Calculated properties

[HISS+SOC] LiAg3Cl4 [I-42m], (100) surface, 11.6 Å film: calculated band gap = 4.04 eV
[OFR2] Sb3SeS2 [P1]: calculated band gap = 0.00 eV
[sX-LDA] RbKMgH4 [I4mm], (100) surface, 6.1 Å film: calculated band gap = 2.66 eV
[r2SCAN+rVV10] VMoF6 [R-3], (10-10) surface, 7.4 Å film: calculated band gap = 0.29 eV
[HSE06+D3(BJ)] NbHfS2Te2 [Cm]: calculated band gap = 0.00 eV
[HSE06] SnNi6Se2(100) [I4mm], thickness t = 5.5 Å: calculated band gap = 0.00 eV
[HSE06+D3(BJ)] ordered HfS0.5Te1.5 [C2/m], free-standing 2D crystal, layer number N = 1: calculated band gap = 0.30 eV
[LDA] CoPd5 [Cmmm]: calculated band gap = 0.00 eV
[HSE06] ZrZn3 [P63/mmc], (0001) surface, 4.3 Å film: calculated band gap = 0.00 eV
[HSE06] Cu2Ta [P6/mmm]: calculated band gap = 0.00 eV
[r²SCAN] chalcopyrite CdSiSb2(110), thickness t = 4.5 Å: calculated band gap = 0.78 eV
[r2SCAN+SOC] CoZrSi(001) [Pnma], thickness t = 14.1 Å: calculated band gap = 0.00 eV
[HISS] InAuSc [P63/mmc]: calculated band gap = 0.00 eV
[HSE06] ordered Sc0.5Ga0.5N(10-10) [R-3m], thickness t = 4.5 Å: calculated band gap = 0.76 eV
[r2SCAN+SOC] Al2In3P4As [Imm2]: calculated band gap = 1.62 eV
[HISS] Ba2Se3(010) [P-1], thickness t = 19.6 Å: calculated band gap = 2.56 eV
[HSE06] Ga5NiPdSr(100) [Imm2], thickness t = 10.0 Å: calculated band gap = 0.00 eV
[HSE06] Al3Cr, thin (0001)-oriented layer, thickness ≈ 9 Å: calculated band gap = 0.00 eV
[vdW-DF-cx] YPdAs [Pnma]: calculated band gap = 0.00 eV
[r²SCAN] Ga2Cr3Mn [Amm2]: calculated band gap = 0.00 eV
[SOGGA11] Pb2Sn2Te3Se [Cm]: calculated band gap = 0.41 eV
[optPBE-vdW] Zn2Ni2Co4C [P4/mmm]: calculated band gap = 0.00 eV
[HSE06] Mo4VTa5(101) [P4/mmm], thickness t = 9.4 Å: calculated band gap = 0.00 eV
[r2SCAN+rVV10] Co2TeO3Cl2 [P21/m], free-standing 2D crystal, 2 layers thick: calculated band gap = 0.86 eV